Computed values

When Zr(NMe2)4 adsorbed on α-cristobalite SiO2(101) with 4.9 single silanols per nm² (coverage 0.61 per nm², intact) is calculated with r2SCAN+rVV10 (remark: at best metastable, as a reacted form is lower in r2SCAN+rVV10), the shortest bond from adsorbate Zr to surface H is 2.71 Å, the shortest hydrogen bond (O-H···N, from the surface's H to the acceptor) is 1.69 Å, the largest change in Zr-N bond length on adsorption is 0.058 Å and the largest change in C-N bond length on adsorption is 0.018 Å.